- AuRbSe2Te (space group C2/c, monoclinic): DFT-PBEsol transverse speed of sound in a polycrystal 1.167 km/s, elastic Debye temperature 124.8 K
- W2CoPt2Ni (space group P4mm), on the lattice of Fe2CoPt2Ni: DFT-PBEsol transverse speed of sound in a polycrystal 3.040 km/s, elastic Debye temperature 436.5 K
- SrCu3Si4O12 (space group Im-3): DFT-PBEsol transverse speed of sound in a polycrystal 5.446 km/s, elastic Debye temperature 878.0 K
- SrMnO3 (space group R-3c): DFT-PBEsol (remark: not the ground state) transverse speed of sound in a polycrystal 3.509 km/s, elastic Debye temperature 529.4 K
- aluminum monosulfide (AlS) (space group Pnnm, orthorhombic): DFT-r2SCAN transverse speed of sound in a polycrystal 3.101 km/s, elastic Debye temperature 360.4 K
- AsMnMo (space group P-43m, cubic): PET-OMat-S (machine-learned potential) transverse speed of sound in a polycrystal 2.724 km/s, elastic Debye temperature 364.0 K
- CdCu2GeS2Te2 (space group P1, triclinic): PET-OMat-S (machine-learned potential) transverse speed of sound in a polycrystal 1.974 km/s, elastic Debye temperature 226.2 K
- InLi3 (space group I4/mmm, tetragonal): rev-vdW-DF2 transverse speed of sound in a polycrystal 2.240 km/s, elastic Debye temperature 279.5 K
- UAsSe (space group P4/nmm): DFT-r2SCAN transverse speed of sound in a polycrystal 2.300 km/s, elastic Debye temperature 266.5 K
- BeCuGaSe3 (space group Cc, monoclinic): PET-OMat-S+D3(BJ) (machine-learned potential) transverse speed of sound in a polycrystal 2.537 km/s, elastic Debye temperature 311.4 K
- C3MoTaTi (space group C2/m, monoclinic): PET-OMat-S (machine-learned potential) transverse speed of sound in a polycrystal 4.377 km/s, elastic Debye temperature 658.4 K
- FeNiSe4 (space group P2_1/c, monoclinic): DFT-PBEsol transverse speed of sound in a polycrystal 3.109 km/s, elastic Debye temperature 408.2 K, spin polarisation near the Fermi level 0.12 %
- CuAu-I-type MnNi, on the lattice of RuMn: DFT-PBEsol transverse speed of sound in a polycrystal 3.077 km/s, elastic Debye temperature 439.0 K; vs measured: unstrained MnNi (L1_0, P4/mmm): Debye temperature = 422 K (calorimetric, low-temperature specific heat)
- MgNi12Si3 (space group P4/mmm, tetragonal): DFT-PBEsol transverse speed of sound in a polycrystal 3.504 km/s, elastic Debye temperature 529.5 K
- Co6Ge4Ir (space group P3m1, trigonal): DFT-PBEsol transverse speed of sound in a polycrystal 1.981 km/s, elastic Debye temperature 287.5 K
- CoNiSb4V2 (space group P-31m, trigonal): PET-OMat-S (machine-learned potential) transverse speed of sound in a polycrystal 2.572 km/s, elastic Debye temperature 324.1 K
- ordered In0.5Al0.25Ga0.25S (space group P1, triclinic): PET-OMAD-S (machine-learned potential) transverse speed of sound in a polycrystal 1.823 km/s, elastic Debye temperature 211.6 K
- PNO (space group Cc): DFT-PBEsol transverse speed of sound in a polycrystal 4.419 km/s, elastic Debye temperature 616.9 K
- UNiP2 (space group P4/nmm): DFT-PBEsol transverse speed of sound in a polycrystal 2.726 km/s, elastic Debye temperature 365.1 K
- ordered Mg0.25Hg0.5Zn0.25Te (space group Pmm2, orthorhombic): DFT-PBEsol transverse speed of sound in a polycrystal 1.536 km/s, elastic Debye temperature 160.9 K
- Fe5Mn2Zn (space group I4/mmm, tetragonal): DFT-r2SCAN (remark: doubtful: it relaxed to a cell whose proportions differ from the given one's by over 8%) transverse speed of sound in a polycrystal 2.771 km/s, elastic Debye temperature 395.8 K
- Ag2CoO2Se2Sr2 (space group I4/mmm, tetragonal): DFT-PBEsol transverse speed of sound in a polycrystal 2.206 km/s, elastic Debye temperature 283.7 K
- Fe3Mn2Pt5 (space group P4/mmm, tetragonal): DFT-r2SCAN (remark: not the ground state) transverse speed of sound in a polycrystal 2.372 km/s, elastic Debye temperature 325.5 K
- Ba5Mg (space group Cmmm, orthorhombic): DFT-r2SCAN transverse speed of sound in a polycrystal 1.364 km/s, elastic Debye temperature 117.8 K